When Cr on the Sn site (Cr(Sn)) in cubic Ta3Sn intermetallic [Pm-3n] (1 in 8) is calculated with GAM (remark: doubtful: it includes the strain energy of another functional's geometry), the substitution energy is 1.10 eV.